DFT results

TaW4Mo4 [I4/mmm], (100) surface, 18.9 Å film / HSE12s / DOS within ~0.2 eV of EF 0.518 states/eV per atom
YB6 [Pm-3m], Ti substituting for Y, 1 in 8 / DFT-HSE06 / substitutional energy 3.03 eV
Sn4PdLa2 [Pm, #6] / DFT-HSE06 / calculated electronic band gap 0.00 eV
lithium metasilicate (Li2SiO3) [Cmc21, #36], (110) surface plane, 14.0 Å film / DFT-r2SCAN / VBM depth below vacuum 6.03 eV
YAu, (100) film, about 11 Å thick / BEEF-vdW / E_vac − EF 3.53 eV
ZnAg2La(10-10) [R-3m, #166], 7.9 Å film / DFT (LDA) (remark: doubtful: the cells may differ in a second way, such as a distortion that only some of them made, so their differences needn't come from the stated change) / DOS within ~0.2 eV of EF 0.736 states/eV per atom
CdPo [F-43m], (110) surface, 14.2 Å film / TASK / electron affinity χ 3.80 eV
SrRhZn [Pnma], (010) surface, 9.0 Å film / r2SCAN+D3(BJ)-ATM / DOS within ~0.2 eV of EF 0.393 states/eV per atom
NbCo2Ge2 [I4/mmm, #139] / DFT-r2SCAN / density 8.637 g/cm³ / mean distance to the closest neighbouring atom 2.387 Å / avg. distance from Nb to its 16 NNs 2.996 Å
TcKCl6 [R-3m, #166] / PET-MAD-S 1.6 (machine-learned potential) / atomic volume 25.9 A^3/atom
stannite-type CZTS, point defect Be(Sn), 1 in 4 / r2SCAN+rVV10 (remark: doubtful: the moment doesn't fit the electron count, so bands are partly filled on this k-mesh) / total magnetization of the cell 0.701 μ_B / maximum local spin moment 0.049 μ_B
Fe3AlGe [R-3m], (10-11) surface, 8.4 Å film / HISS (remark: doubtful) / E_vac − EF 4.33 eV
Ti2Ag2Cu2AlGa [P-4m2] / TM (remark: doubtful: the cells may differ in a second way, such as a distortion that only some of them made, so their differences needn't come from the stated change) / DOS within ~0.4 eV of EF 0.548 states/eV per atom
Ga4AgAu3Y2 [P-4m2, #115], neutral point defect Au(Ga) (site 3 of 3), 30-atom cell, from the pure elements / DFT-HSE06 (remark: doubtful: it includes the strain energy of another functional's geometry) / formation enthalpy 0.85 eV
ordered Hf0.25Ti0.75N [I4/mmm, #139] / MS-B86bl / DOS within ~0.4 eV of EF 0.420 states/eV per atom
BiAgF4 [P4/mmm, #123] / PET-MAD-S 1.6 (machine-learned potential) / Voigt–Reuss–Hill shear modulus 30.00 GPa / aggregate Young's modulus Y (VRH) 80.12 GPa / elastic stiffness constant C11 149.8 GPa / elastic stiffness constant C12 63.70 GPa / elastic stiffness constant C13 51.63 GPa / elastic stiffness constant C33 109.0 GPa
MnCu3Te4 [P-43m] / DFT-PBEsol / calculated electronic band gap 0.00 eV
YZrBi [I4/mmm], (100) surface, 8.5 Å film / mBEEF / E_vac − EF 3.74 eV
Au7Al5 [C2/m] / r2SCAN+SOC / DOS within ~0.4 eV of EF 0.259 states/eV per atom
CsB3H3 [Fm-3m, #225], neutral point defect Cs(i), 28-atom cell / DFT-PBEsol (remark: doubtful) / total magnetization of the cell 0.332 μ_B / maximum local spin moment 0.016 μ_B
Na2SrSnCl6 [R3], K substituting for Na (site 1 of 2), 1 in 8 / B1WC / calculated largest energy gap near the Fermi level 4.825 eV / calculated energy gap between occupied and unoccupied states 4.825 eV
indium(III) bromide (InBr3) [C2/m, #12], nanosheet, 3 layers / HSE06+D3 / electron affinity χ 4.14 eV
Ti6CuTe2 [P-62m] / SevenNet-0 (machine-learned potential) / elastic stiffness constant C44 42.08 GPa / Poisson's ratio (Voigt–Reuss–Hill average) 0.368 / vL (polycrystal) 5.082 km s⁻¹ / transverse sound velocity vt of the polycrystalline aggregate 2.321 km s⁻¹ / θD^el 297.9 K
ScAuAg, (110) film, about 7 Å thick / HISS / E_vac − EF 4.12 eV